## surface-hydroxylated m-HfO2(001) (7.6 OH_br/nm²), C atom (in C7H11HfN; bonded to 3 H and N; one of 2 alike) of the adsorbed product of the step O-H* + O-Hf(C5H5)(NMe2)2* → (O)2Hf(C5H5)(NMe2)* + HNMe2 (earlier: HfCp(NMe2)3 binds at O-H and loses NMe2 as HNMe2), at a coverage of 0.95/nm²
PBEsol ΔSCF on r²SCAN+rVV10 geometries results
remark: not checked against measurements; the product may have lower forms
core-level C 1s binding-energy shift (relative to C bonded to 3 H and N in gaseous HfCp(NMe2)3): -0.55 eV

## amorphous SiO2 with 4.1 OH per nm², C atom (in a molecule with no bond to the surface; bonded to H and 2 C; one of 4 alike) of intact adsorbed benzotriazole, coverage 0.69 per nm²
r²SCAN ΔSCF on r²SCAN+rVV10 geometries results
remark: not checked against measurements; one small patch, and a learned potential made the glass; the surface is metastable, as it has a lower form
core-level C 1s binding-energy shift (relative to C bonded to H and 2 C in gaseous benzotriazole, a mean over 4 such atoms): -0.56 eV
initial-state part of the C 1s shift (relative to C bonded to H and 2 C in gaseous benzotriazole, a mean over 4 such atoms): 0.24 eV
final-state (screening) part of the C 1s shift (relative to C bonded to H and 2 C in gaseous benzotriazole, a mean over 4 such atoms): -0.80 eV